First-principles data

A two-dimensional (2D) nanosheet of PbBi2Se4 (in-plane uniaxial ε = +2%, ⊥ shortest lattice translation) was studied in PET-OMAD-S (machine-learned potential), where its E(ε) − E(0) equals 1.598 meV per atom and its uniaxial stress (tension positive) equals 1.207 N/m.

Within DFT (r2SCAN), YSc2N3 [C2/m, #12] (+1% (001) biaxial strain) is found to have an E(ε) − E(0) of 3.425 meV per atom and a mean biaxial stress (tension positive) of 4.325 GPa.